Computed values

According to optB88-vdW//rev-vdW-DF2, the reaction Ta((CH3)3CN)(N(CH3)2)3(NH2)* → Ta((CH3)3CN)(N(CH3)2)2(NH2)* + N(CH3)2* on N-terminated ε-TaN(10-11) (remark: the same calculation in rev-vdW-DF2 missed its lab check) has an activation barrier from the adsorbed reactant of 0.54 eV.